Simulation summary

r2SCAN+U predicts that CrO in Cccm (at 300 K) has a median mean free path of heat-carrying phonons of 98 nm, a median velocity of the phonons responsible for heat conduction of 3.9 km/s and a median lifetime of heat-carrying phonons of 24 ps.